Simulation summary

crystal, case, theory, remark, segregation energy from its most stable site in bulk Ru (negative if bound) (mean per solute atom) [eV]
C-doped asymmetric (10 6̄ 4̄ 1)/(8 6̄ 2̄ 9̄) grain boundary (70°) in hcp Ru, "energetically lowest configuration sampled, 3.97 solute atoms per square nanometre", r2SCAN, not checked against measurements; the solute changed the boundary's structure, -1.55